Calculated properties

Task: estimate the DFT-PBEsol result for Li2InGaS4 (I-4, #82).
Answer: Debye temperature from elastic constants 290.2 K

Task: estimate the DFT-PBEsol result for YGaO2S (P4mm, #99).
Answer: Debye temperature from elastic constants 455.7 K